PBEsol predicts that Cs2Sr2Cl3Br3 (space group P-4m2) has an electron effective mass m* of 0.38 m0. PET-OMAD-S (machine-learned potential) predicts that orthorhombic HfTi₂Si₃ (space group Cmmm) has an enthalpy of formation of -0.56 eV/atom. PBE+U predicts that RbMgFeF6 (space group Imma) has a magnetic moment per atom of 0.00 μ_B/atom. Measurements on unstrained In0.5Ga0.5P (alloy, F-43m) find a band gap of 1.98 eV. HSE06@PBE predicts that orthorhombic ordered In₀.₅Ga₀.₅P (space group Pmn2₁) (uniaxial [100] strain of +1%) has a calculated direct band gap of 1.854 eV. PET-OMAD-S (machine-learned potential) predicts that B8 aluminium arsenide has an energy difference ΔE with respect to the zincblende phase of 169.2 meV atom⁻¹. PBE+D3(BJ) predicts that monoclinic Bi₄Sb₂Te₉ (space group C2/m) (+4.5% isotropic strain within the (001) plane) has a calculated energy band gap of 0.00 eV. PBE+D3(BJ) predicts that orthorhombic InB₅P₆ (space group Amm2) has an enthalpy of formation of 0.29 eV/atom. PBE+U predicts that Ni4OF6 (space group P63mc) has a largest local magnetic moment (spin contribution) of 1.850 Bohr magnetons.